Simulation summary

Task: estimate the optB86b-vdW on r2SCAN geometries result for Ti migration by the vacancy mechanism in RhAl (space group Pm-3m) (on Al's site, paired with a vacancy of Al) (remark: not checked against measurements; activation energies built on it missed their lab check).
Answer: migration barrier (in all three dimensions) 2.69 eV and top of the highest hop in which the guest moves (above the lowest guest-vacancy pair) 2.69 eV

Q: What does r2SCAN+rVV10 give for a 4-atom Re cluster on Ir(111) (lowest heaped or upright form)?
A: The shortest Re-Re distance within the cluster is 2.40 Å, the shortest distance to a surface Ir atom is 2.50 Å, the net Bader charge on the cluster is 1.20 e, the net Hirshfeld spin moment on the cluster is 0.0 μB and the adhesion energy against the free cluster frozen in this shape (positive if bound) is 13.98 eV.

Q: What does HSE06-D3(BJ)//r2SCAN+rVV10 give for the reaction O-SiH(NMe2)2* + NH3 → O-Si(NH2)(NMe2)2* + H2 (co-reactant's ligand exchange; following O-H* + SiH(NMe2)3 → O-SiH(NMe2)2* + HNMe2; the grafted Si is bonded to one O of the surface) on α-cristobalite SiO2(101) at a hydroxyl coverage of 4.9 nm⁻² (one OH per silanol Si) (slab area 1.63 nm² per cell) (remark: r2SCAN+rVV10 missed its lab check on barriers; a higher saddle may lie on the way)?
A: The activation barrier (from the adsorbed state) is 1.66 eV, the transition-state energy (relative to the separated reactants) is 1.01 eV and the reverse barrier (from the adsorbed products) is 1.16 eV.

Q: What does PBEsol (partly with r2SCAN force constants) + T-matrix and Boltzmann transport give for Cu on Ga's site in α-Ga2O3 (space group R-3c) (neutral, 2 unpaired electrons, averaged over directions) (remark: the same calculation in r2SCAN missed its lab check; leaves out scattering by the defect's spin or reorientation)?
A: The threshold defect concentration (lowering the lattice thermal conductivity at 300 K by 10%) is 8.4e+20 cm⁻³.